Formula	Space group	System	Method	Remark	Result
H-containing amorphous SiBCN (8 at.% H, simulated as Si$_{28}$B$_{24}$N$_{54}$C$_{8}$H$_{10}$)	-	reaction Si-N + H2O → Si-OH + H-N of one molecule with one Si-N bond, for cleavage of one 1.84 Å bond selected for a low transition-state energy, where the attacked Si has 4 N neighbors and the departing N has 3 Si neighbors, with angles of 108° and 129° to the bond at that N	transition-state theory on r2SCAN+rVV10	not checked against measurements; the glass is a bond-switching model; this glass's gap and easiest reactions may be those of defects; may be several orders of magnitude too high; no tunnelling or back reaction	log10 of the rate constant in s⁻¹ from the pre-reaction complex at 25 °C 2.9; reaction rate per bond at 25 °C in equilibrium with a gas reservoir at 1 bar (log10 of the value in s⁻¹) 2.9
HfNBr$_{2}$* on Hf/N-terminated HfN(100)	-	-	r2SCAN+rVV10//rev-vdW-DF2	the same calculation in rev-vdW-DF2 missed its lab check; the program warned about an electronic state	formation energy w.r.t. Hf(s) + HBr(g) + NH$_{3}$(g) + H$_{2}$(g) -6.15 eV
clean TiN(100)	-	MoOCl4 adsorbed on a full inhibitor layer of acetylacetone (enol) (bound by Hacac → C5H7O2* + ½ H2; 3.4 per nm²), simulation cell cross-section 1.78 nm²	optB88-vdW//r2SCAN+rVV10	not checked against measurements; its electronic state is in doubt; the adsorbed precursor is ionized, so this holds only at about one per cell	E$_{ads}$ of the molecule (negative = bound) -2.48 eV
CH3CH(CH2)NC(CH3)NCH(CH3)CH3 adsorbed on Al/Ni-terminated NiAl(110)	-	-	r2SCAN+rVV10//rev-vdW-DF2	the same calculation in rev-vdW-DF2 missed its lab check	formation energy taking CH$_{4}$(g), NH$_{3}$(g) and H$_{2}$(g) as reference states 6.91 eV
a free-standing (100) film of 6 cation layers cut from monoclinic (P21/c) HfO2	-	with 3 H2O taken up on each face per 27 Å² cell	r2SCAN+rVV10	not checked against measurements	surface stress along the 5.18 Å cell edge (tensile positive) -0.95 N/m; surface stress component perpendicular to the 5.18 Å axis (positive in tension) 0.64 N/m; surface shear stress magnitude along the 5.18 Å cell vector 0.07 N/m
dissociative ionization of gaseous SnClBr$_{3}$ into SnBr$_{3}$ + Cl⁺ + 2 e⁻ by electron impact	-	-	B2GP-PLYP-D3(BJ)//ωB97X-D3(BJ)	not checked against measurements	0 K thermochemical limit for the reaction 16.29 eV
diamond cubic Si	Fd-3m	interstitial Cr, charge +1, 5 unpaired electrons, no free-carrier scattering	PBEsol (partly with r2SCAN force constants) + T-matrix and Boltzmann transport	the same calculation in r2SCAN missed its lab check on dopants that give free carriers; leaves out scattering by the defect's spin or reorientation	phonon thermal conductivity at 300 K and a defect density of 1 × 10¹⁷ cm⁻³ 131 W/(m K); lattice thermal conductivity κ$_{L}$ (300 K, 1e18 defects/cm³) 129 W/(m K); κ$_{L}$ at 300 K with 1 × 10¹⁹ defects/cm³ 116 W/(m K); lattice thermal conductivity κ$_{L}$ (300 K, 1e20 defects/cm³) 75.3 W/(m K); lattice thermal conductivity κ$_{L}$ (300 K, 1e21 defects/cm³) 32.2 W/(m K)
4H-SiC	-	zinc replacing carbon, 4H polytype, 1×10²⁰ cm⁻³ neutral defects on hexagonal C sites, 2 unpaired electrons each	PBEsol (partly with r2SCAN force constants) + T-matrix and Boltzmann transport	the same calculation in r2SCAN missed its lab check; leaves out scattering by the defect's spin or reorientation; from a small supercell, whose images affect the defect strongly; sensitive to a small gap between the defect's levels	average phonon-defect scattering rate at 2 THz 3.1 ns⁻¹; average phonon-defect scattering rate at 3 THz 73 ns⁻¹; average phonon-defect scattering rate at 4 THz 310 ns⁻¹; average phonon-defect scattering rate at 6 THz 250 ns⁻¹; average phonon-defect scattering rate at 8 THz 190 ns⁻¹; average phonon-defect scattering rate at 12 THz 160 ns⁻¹